| formula | space group | case | theory | remark | result |
|---|---|---|---|---|---|
| (110) V3Ag2 surface | #139 | 4.2 Å slab | BLYP | - | density of states within about 0.2 eV of the Fermi energy 1.052 states/eV per atom |
| perovskite YGaO3 | Pnma | (001) surface, 10.5 Å film | hybrid DFT (HSE06) | - | EA 2.7 eV |
| (010) LaSeO3F surface | #11 | 14.7 Å slab | SevenNet-0 (machine-learned potential) | doubtful: the cells may differ in a second way, such as a distortion that only some of them made, so their differences needn't come from the stated change | surface energy γ 0.3 J m-2 |
| CdAl4As4Se | #160 | - | DFT-LDA | - | calculated Eg (direct) 1.318 eV |